{"formula": "Σ11(441)/(-2-25)[1-10] asymmetric tilt GB in fcc Al", "xc": "r2SCAN meta-GGA", "remark": "not checked against measurements; a lower structure may exist", "W_sep (to plain, relaxed crystal faces) [J/m^2]": 1.66}
{"formula": "Σ9 (111)/(-1-15)[1-10] asymmetric tilt grain boundary in bcc Ta", "xc": "r2SCAN meta-GGA", "remark": "not checked against measurements; may depend on the cell's size", "W_sep (to plain, relaxed crystal faces) [J/m^2]": 4.43}